Calculations on a substitutional Nb impurity at the Mo site (NbMo) (6-fold site) in monoclinic Mo9WGe6 (C2) (1/18 substitution) with MS0 (remark: doubtful: it includes the strain energy of another functional's geometry) yield a substitution energy of -0.43 eV.

With vdW-DF3-opt2, we obtain for a substitutional Ru impurity at the Zr site (RuZr) (12-fold site) in tetragonal Zr5Te4 (I4/m) (1/15 substitution) (remark: doubtful: it includes the strain energy of another functional's geometry) a substitution energy of 1.14 eV.

With DFT (r2SCAN), we obtain for a substitutional Te impurity at the Sb site (TeSb) (site 1 of 6) in monoclinic Al3In5As2Sb6 (Pm) (1/12 substitution) (remark: doubtful) a substitution energy of 0.16 eV.

With SevenNet-l3i5 (machine-learned potential), we obtain for a substitutional Ca impurity at the Sr site (CaSr) in NaCl-type SrO (1/16 substitution) a substitution energy of -0.24 eV.

Calculations on a substitutional Mo impurity at the Mn site (MoMn) in hexagonal Ir3Mn (P-6m2) (1/9 substitution) with DFT-PBEsol yield a substitution energy of -0.25 eV.

Calculations on a substitutional Sn impurity at the Mg site (SnMg) (next to 2 Ga, 8 Mg and 2 Zn) in orthorhombic GaZnMg6 (Fmmm) (1/24 substitution) with optB88-vdW (remark: doubtful: it includes the strain energy of another functional's geometry) yield a substitution energy of -0.06 eV.

With r2SCAN-L, we obtain for a substitutional Se impurity at the Bi site (SeBi) in hexagonal BiAuSr (P63/mmc) (1/8 substitution) (remark: doubtful: it includes the strain energy of another functional's geometry) a substitution energy of -0.43 eV.

With DFT (LDA), we obtain for Se substituting for Cl (next to 6 Cs) in Cs3Ag2Cl3Br2 (Fmmm) (1 in 9) (remark: doubtful: it includes the strain energy of another functional's geometry) a substitution energy of 3.59 eV.

Calculations on a substitutional Te impurity at the I site (TeI) in rhombohedral AgBa2O6I (R-3) (1/4 substitution) with PBEsol+D3(BJ) (remark: doubtful: it includes the strain energy of another functional's geometry) yield a substitution energy of -1.46 eV.

Calculations on a substitutional As impurity at the Si site (AsSi) (site 2 of 7) in monoclinic Si7C (Pm) (1/28 substitution) with DFT-PBEsol yield a substitution energy of 0.67 eV.

With DFT (r2SCAN), we obtain for a substitutional La impurity at the Ba site (LaBa) in tetragonal AuBa2 (I4/mmm) (1/18 substitution) a substitution energy of 0.24 eV.

Calculations on a substitutional P impurity at the Se site (PSe) (site 2 of 9) in a sheet of Sn4HfSSe9 (1/18 substitution) with hybrid DFT (HSE06) (remark: doubtful: it includes the strain energy of another functional's geometry) yield a substitution energy of 2.58 eV.

Calculations on Cd substituting for In (site 3 of 3) in NiIn6 (P4/mmm) (1 in 24) with r2SCAN+SOC (remark: doubtful: it includes the strain energy of another functional's geometry) yield a substitution energy of 0.06 eV.

Calculations on a substitutional Mo impurity at the Zn site (MoZn) in tetragonal Ta2ZnO6 (P42/mnm) (1/4 substitution) with DFT (r2SCAN) yield a substitution energy of 1.41 eV.

With PET-OMat-S (machine-learned potential), we obtain for Sb substituting for Se in TlAuSe (C2/m) (1 in 12) (remark: doubtful: it relaxed to a cell whose proportions differ from the given one's by over 8%) a substitution energy of 1.10 eV.

With hybrid DFT (HSE06), we obtain for Nb substituting for Mo (next to 2 Mo and 6 Ta) in Ta5Mo3 (Pmm2) (1 in 12) a substitution energy of 0.44 eV.